{"compound": "Ba3Al4O9", "space_group": "R-3m", "method": "PBEsol", "electron effective mass [electron masses]": 0.95}
{"compound": "HfPd2O6", "space_group": "P-31m", "method": "PBEsol", "electron effective mass [electron masses]": 0.55}
{"compound": "Al2S2ClBr", "space_group": "Cm", "method": "r2SCAN+D3(BJ)", "remark": "doubtful", "electron effective mass [electron masses]": 0.52}
{"compound": "Sr2TlInBr6", "space_group": "#146", "method": "r2SCAN", "electron effective mass [electron masses]": 1.09}
{"compound": "NaLi2Sb", "space_group": "R3m", "method": "LDA", "electron effective mass [electron masses]": 0.14}
{"compound": "Pb4SSe2Te", "space_group": "#25", "method": "optB86b-vdW", "remark": "doubtful: the gap is so narrow that the bands may be inverted", "electron effective mass [electron masses]": 0.15}
{"compound": "MgAgGaTe3", "space_group": "#8", "method": "PBEsol", "remark": "doubtful: the gap is so narrow that the bands may be inverted", "electron effective mass [electron masses]": 0.07}
{"compound": "GaAl7Sb8", "space_group": "P3m1", "method": "r2SCAN", "electron effective mass [electron masses]": 0.12}